When a sheet of As2S3 is calculated with PBEsol, the ionisation energy is 5.60 eV.
We ran PBE on a two-dimensional (2D) nanosheet of InTe and found that its ionisation energy is 5.42 eV.
We ran PW91 on a sheet of HfS3 (+2.4% biaxial strain in its plane) and found that its ionisation energy is 6.05 eV.
We ran SCAN on a two-dimensional (2D) nanosheet of AuCl (ε_biax = +1% in plane) and found that its ionisation energy is 5.69 eV.
When a two-dimensional (2D) nanosheet of Sn₂SSe is calculated with LDA, the ionisation energy is 4.57 eV.
We ran SCAN on a two-dimensional (2D) nanosheet of BiSbSe₂Te and found that its ionisation energy is 5.81 eV.
When a two-dimensional (2D) nanosheet of MgI₂ is calculated with r2SCAN, the ionisation energy is 6.70 eV.
We ran LDA on a two-dimensional (2D) nanosheet of GeBi₂Te₄ and found that its ionisation energy is 5.31 eV.
When a two-dimensional (2D) nanosheet of MoS₂ is calculated with HSE06, the ionisation energy is 6.31 eV.
When a two-dimensional (2D) nanosheet of InGaS₂ (ε_biax = -0.5% in plane) is calculated with RPBE (remark: doubtful), the ionisation energy is 6.32 eV.
When a two-dimensional (2D) nanosheet of SiP (ε_biax = +1% in plane) is calculated with LAK, the ionisation energy is 6.04 eV.
When a two-dimensional (2D) nanosheet of GaTe (uniaxial strain of +3% in the sheet plane, transverse to the shortest primitive vector) is calculated with WC, the ionisation energy is 5.23 eV.